Computed values

| Crystal | Case | Functional | Remark | Result |
|---|---|---|---|---|
| alpha-GaN | Cd-vacancy pair (Cd_{Ga}–V_{Ga}), total spin moment of 3 μB in the -1 charge state and 2 μB in the -2 charge state | DD-r2SCAN + one-dimensional multiphonon theory with HSE06 coupling | the spin is unsure; the pair isn't bound at some charges; from an extrapolated curve; other routes probably dominate; such values missed their lab check badly, and real capture can be far faster | direct multiphonon capture cross-section at 300 K (hole capture at charge -2) 4.3e-22 cm² |
| Rh interstitial in a-Hf2Si2O5N2 | q = 0, ensemble mean over amorphous models, lowest-energy site in each | r²SCAN | not checked against measurements; a learned potential made the glass | solution energy (against bulk Rh) 2.04 eV; solution energy (against a free Rh atom) -3.36 eV |